DFT results

compound & case & functional & remark & result \\
\hline
bare (110) surface of RuAl & ordered monolayer of the phosphonic acid C10H6F17O3P (R-PO(OH)2 → RPO3H* + ½ H2, R = 1H,1H,2H,2H-perfluorodecyl), areal density 3.19 nm⁻², 2-molecule supercell & rev-vdW-DF2 & this kind of calculation missed its lab check; r2SCAN+rVV10's magnetism here may be an artefact; such changes were mostly too negative & change in work function on coating -0.11 eV \\
bare Nb(110) surface & ordered monolayer of the carboxylic acid C13H26O2 (R-COOH → RCOO* + ½ H2, R = dodecyl), areal density 5.21 nm⁻², 2-molecule supercell & optB88-vdW on rev-vdW-DF2 geometries & this kind of calculation missed its lab check; such changes were mostly too negative; noisy by about 0.05 eV; a carboxylate has bent over, and binds through its carbon too & change in work function on coating -1.07 eV \\
bare Al(111) & ordered monolayer of the carboxylic acid C12H24O2 (R-COOH → RCOO* + ½ H2, R = undecyl), 3.63 molecules per nm², 1 per cell & r2SCAN+rVV10 on rev-vdW-DF2 geometries & this kind of calculation missed its lab check; such changes were mostly too negative; a thicker slab binds a little more weakly & change in work function on coating -1.50 eV \\
bare Pt(111) surface & ordered monolayer of the carboxylic acid C19H38O2 (R-COOH → RCOO* + ½ H2, R = octadecyl), areal density 4.28 nm⁻², 2-molecule supercell & r2SCAN+rVV10 on rev-vdW-DF2 geometries & this kind of calculation missed its lab check; such changes were mostly too negative & change in work function on coating -2.01 eV \\
bare tetragonal SrTiO3(001), SrO-ended & ordered monolayer of the phosphonic acid C10H6F17O3P (R-PO(OH)2 → RPO3H* + H*, R = 1H,1H,2H,2H-perfluorodecyl, H* on a surface anion), areal density 1.65 nm⁻², 1-molecule supercell & optB88-vdW on rev-vdW-DF2 geometries & this kind of calculation missed its lab check; such changes were mostly too negative; protons moved, so the layer isn't quite the equation's product & change in work function on coating (the step in the vacuum level, with no band bending) 2.18 eV \\
bare Ta(110) & ordered monolayer of the phosphonic acid C11H25O4P (R-PO(OH)2 → RPO3H* + ½ H2, R = 11-hydroxyundecyl), 3.72 molecules per nm², 2 per cell & r2SCAN+rVV10 on rev-vdW-DF2 geometries & this kind of calculation missed its lab check; such changes were mostly too negative & change in work function on coating -2.53 eV \\
bare Rh(111) surface & ordered monolayer of the phosphonic acid C18H39O3P (R-PO(OH)2 → RPO3* + H2, R = octadecyl), areal density 4.6 nm⁻², 2-molecule supercell & BEEF-vdW on rev-vdW-DF2 geometries & this kind of calculation missed its lab check; such changes were mostly too negative & change in work function on coating -0.88 eV \\
bare (110) surface of RuO2 & ordered monolayer of the sulfonic acid C12H26O3S (R-SO3H → RSO3* + H*, R = dodecyl, H* on a surface anion), areal density 3.4 nm⁻², 2-molecule supercell & optB88-vdW on rev-vdW-DF2 geometries & this kind of calculation missed its lab check; r2SCAN+rVV10's magnetism here may be an artefact; such changes were mostly too negative; noisy by about 0.05 eV; without spin, though the layer may be magnetic & change in work function on coating -0.11 eV \\
bare Au(111) & ordered monolayer of the phosphonic acid C6H6F9O3P (R-PO(OH)2 → RPO3H* + ½ H2, R = 1H,1H,2H,2H-perfluorohexyl), 3.43 molecules per nm², 1 per cell & optB88-vdW on rev-vdW-DF2 geometries & this kind of calculation missed its lab check; such changes were mostly too negative; noisy by about 0.05 eV; without the herringbone reconstruction & change in work function on coating 0.84 eV \\
bare MgO(100) & ordered monolayer of the carboxylic acid C13H26O2 (R-COOH → RCOO* + H*, R = dodecyl, H* on a surface anion), 3.25 molecules per nm², 2 per cell & rev-vdW-DF2 & this kind of calculation missed its lab check; such changes were mostly too negative & change in work function on coating (the step in the vacuum level, with no band bending) 0.77 eV \\
clean monoclinic HfO2(001) & ordered monolayer of the carboxylic acid C12H25NO2 (R-COOH → RCOO* + H*, R = 11-aminoundecyl, H* on a surface anion), areal density 2.53 nm⁻², 2-molecule supercell & rev-vdW-DF2 & this kind of calculation missed its lab check; such changes were mostly too negative; the surface may rebuild to a lower form; includes a rearrangement of the surface & change in work function on coating (the step in the vacuum level, with no band bending) -1.46 eV \\
Al2O3(1-102) (α phase, clean surface) & ordered monolayer of the phosphonic acid C12H27O3P (R-PO(OH)2 → RPO3H* + H*, R = dodecyl, H* on a surface anion), areal density 4.11 nm⁻², 1-molecule supercell & r2SCAN+rVV10 on rev-vdW-DF2 geometries & this kind of calculation missed its lab check; such changes were mostly too negative & change in work function on coating (the step in the vacuum level, with no band bending) -1.08 eV \\